DFT results

crystal, system, theory, remark, result
bare NiAl(110) surface, "ordered monolayer of the phosphonic acid C8H19O3P (R-PO(OH)2 → RPO3* + H2, R = octyl), molecules packed at 4.33 per nm², 1 to a cell", rev-vdW-DF2, -, tail gauche bond count 0 per cell; average number of bonds anchoring the adsorbate to the surface 4 per molecule; mean bonding distance between oxygen in the molecule and aluminum in the surface 1.90 Å; distance from the adsorbed molecule's O to the surface Ni it is bonded to 2.08 Å
clean rutile TiO₂ (110) surface, "ordered monolayer of the carboxylic acid C5H10O2 (R-COOH → RCOO* + H*, R = butyl, H* on a surface anion), molecules packed at 2.61 per nm², 1 to a cell", rev-vdW-DF2, sensitive to the slab's thickness, tail gauche bond count 0 per cell; average number of bonds anchoring the adsorbate to the surface 2 per molecule; mean bonding distance between oxygen in the molecule and titanium in the surface 2.08 Å
Ta(110) (clean surface), "ordered monolayer of the carboxylic acid C12H24O2 (R-COOH → RCOO* + ½ H2, R = undecyl), molecules packed at 4.35 per nm², 1 to a cell", rev-vdW-DF2, "a carboxylate has bent over, and binds through its carbon too", tail gauche bond count 0 per cell; average number of bonds anchoring the adsorbate to the surface 9 per molecule; mean bonding distance between oxygen in the molecule and tantalum in the surface 2.32 Å; mean bonding distance between carbon in the molecule and tantalum in the surface 2.50 Å
bare TiC(100) surface, "ordered monolayer of the phosphonic acid C4H11O3P (R-PO(OH)2 → RPO3H* + ½ H2, R = butyl), molecules packed at 3.57 per nm², 1 to a cell", rev-vdW-DF2, -, tail gauche bond count 0 per cell; average number of bonds anchoring the adsorbate to the surface 2 per molecule; mean bonding distance between oxygen in the molecule and titanium in the surface 2.05 Å
"bare tetragonal SrTiO3(001), TiO2-ended", "ordered monolayer of the carboxylic acid C9H18O2 (R-COOH → RCOO* + H*, R = octyl, H* on a surface anion), molecules packed at 4.95 per nm², 3 to a cell", rev-vdW-DF2, -, tail gauche bond count 0 per cell; average number of bonds anchoring the adsorbate to the surface 1.33 per molecule; mean bonding distance between oxygen in the molecule and titanium in the surface 2.00 Å
α-quartz SiO2(10-10) with 7.6 vicinal silanols per nm², "ordered monolayer of the aminosilane C12H29NSi (O-H* + R-SiMe2(NMe2) → O-SiMe2R* + HNMe2, R = octyl), molecules packed at 2.55 per nm², 2 to a cell", rev-vdW-DF2, -, tail gauche bond count 0 per cell; average number of bonds anchoring the adsorbate to the surface 1 per molecule; mean bonding distance between silicon in the molecule and oxygen in the surface 1.71 Å
bare MgO(100) surface, "ordered monolayer of the alcohol C4H10O (R-OH → RO* + H*, R = butyl, H* on a surface anion), molecules packed at 3.25 per nm², 2 to a cell", rev-vdW-DF2, "protons moved, so the layer isn't quite the equation's product", tail gauche bond count 0 per cell; average number of bonds anchoring the adsorbate to the surface 1 per molecule; mean bonding distance between oxygen in the molecule and magnesium in the surface 2.08 Å
bare wurtzite ZnO(10-10), "ordered monolayer of the phosphonic acid C6H6F9O3P (R-PO(OH)2 → RPO3H* + H*, R = 1H,1H,2H,2H-perfluorohexyl, H* on a surface anion), 1.99 molecules per nm², 1 per cell", rev-vdW-DF2, -, tail gauche bond count 0 per cell; average number of bonds anchoring the adsorbate to the surface 2 per molecule; mean bonding distance between oxygen in the molecule and zinc in the surface 1.96 Å
Au(111) (clean surface), "ordered monolayer of the alcohol C8H18O (R-OH → RO* + ½ H2, R = octyl), molecules packed at 5.49 per nm², 2 to a cell", rev-vdW-DF2, without the herringbone reconstruction, tail gauche bond count 0 per cell; average number of bonds anchoring the adsorbate to the surface 2 per molecule; mean bonding distance between oxygen in the molecule and gold in the surface 2.27 Å
"bare WC(0001), ending in W", "ordered monolayer of the phosphonic acid C10H6F17O3P (R-PO(OH)2 → RPO3H* + ½ H2, R = 1H,1H,2H,2H-perfluorodecyl), molecules packed at 2.28 per nm², 1 to a cell", rev-vdW-DF2, -, tail gauche bond count 1 per cell; average number of bonds anchoring the adsorbate to the surface 3 per molecule; mean bonding distance between oxygen in the molecule and tungsten in the surface 2.26 Å
bare AlN(10-10), "ordered monolayer of the carboxylic acid C5H10O2 (R-COOH → RCOO* + H*, R = butyl, H* on a surface anion), 3.24 molecules per nm², 1 per cell", rev-vdW-DF2, -, tail gauche bond count 0 per cell; average number of bonds anchoring the adsorbate to the surface 2 per molecule; mean bonding distance between oxygen in the molecule and aluminum in the surface 1.89 Å
"bare θ-TaN(0001), ending in Ta", "ordered monolayer of the phosphonic acid C4H11O3P (R-PO(OH)2 → RPO3H* + ½ H2, R = butyl), 4.48 molecules per nm², 1 per cell", rev-vdW-DF2, -, tail gauche bond count 0 per cell; average number of bonds anchoring the adsorbate to the surface 3 per molecule; mean bonding distance between oxygen in the molecule and tantalum in the surface 2.24 Å